PBEsol ΔSCF on HSE06 geometries predicts that a Si atom (bonded to 2 Si at 2.37 to 2.50 Å and 1 Ge at 2.41 Å; 1.9 Å from the defect's centre; 3.5 Å into the Si0.5Ge0.5 from the interface) at a Si vacancy (charge -1; spin moment 1 μB; 4.9 Å into the Si0.5Ge0.5 from the interface) in a stack of Si0.5Ge0.5 grown pseudomorphically on Si(001) (remark: atoms' shifts narrowly missed their lab check; one small model of the interface; the frozen core made Si's shifts 12% too large in test molecules) has an initial-state part of the Si 2p shift (relative to the same atom without the defect) of 0.31 eV.